Simulation summary

Q: What does PBEsol give for Bi replacing Ti (BiTi) in TiSiC2 (P63mc, #186) (12.5% Bi doping)?
A: The calculated largest spacing between adjacent energy levels near the Fermi level is 1.030 eV and the calculated ε(lowest unoccupied) − ε(highest occupied) is 0.000 eV.

Q: What does PBEsol give for S replacing Br (SBr) in a sheet of zirconium nitride bromide (25% S doping)?
A: The calculated largest spacing between adjacent energy levels near the Fermi level is 1.519 eV and the calculated ε(lowest unoccupied) − ε(highest occupied) is 0.000 eV.